Calculated properties

We ran PET-OMat-S (machine-learned potential) on silicon carbide [P$\bar{4}$m2, no. 115] (remark: doubtful: the cell is unstable against strain in DFT) and found that its modulus of rigidity (Hill average) is 101.8 GPa, its Young's modulus (Voigt–Reuss–Hill average) is 254.2 GPa, its elastic constant C$_{11}$ is 287.2 GPa, its elastic constant C$_{12}$ is 61.60 GPa, its elastic constant C$_{13}$ is 108.7 GPa and its elastic constant C$_{33}$ is 424.5 GPa. In the lab, SiC (phase not stated) shows a shear modulus of 168.3 GPa (298 K, sample density 3.128 g/cm3). In the lab, SiC (α, P63mc) shows a Young's modulus of 466 GPa (ceramic, sintered, Hexoloy).